Task: estimate the r²SCAN result for cubic TiTaFeIr in F-43m.
Answer: volume 14.9 Å³/atom

Task: estimate the r²SCAN result for cubic NbMnIrAl in F-43m.
Answer: volume 14.1 Å³/atom

Q: What does r²SCAN give for monoclinic SrCa5S6 in C2/m?
A: The volume is 23.9 Å³/atom.

Q: What does r2SCAN+rVV10 give for Rb3U2PuTe6 in C2/m?
A: The volume is 38.8 Å³/atom.

Task: estimate the r²SCAN result for Sc2HfZrN4 in P2/m.
Answer: volume 11.6 Å³/atom

Q: What does r²SCAN give for monoclinic BaAcTcN4 in P21/m?
A: The volume is 19.3 Å³/atom.

Task: estimate the r²SCAN result for rhombohedral YMg2Pd4Al in R-3m.
Answer: volume 16.9 Å³/atom

Task: estimate the r2SCAN+rVV10 result for tetragonal HgAlSe2 in I4/mcm.
Answer: volume 24.5 Å³/atom